First-principles data

Task: estimate the DFT (LDA) result for GaIn2P2Sb in P3m1, trigonal.
Answer: G_Hill 33.83 GPa, aggregate Young's modulus Y (VRH) 86.50 GPa, elastic modulus C11 117.3 GPa, elastic modulus C12 43.08 GPa, elastic modulus C13 34.67 GPa and elastic modulus C33 125.8 GPa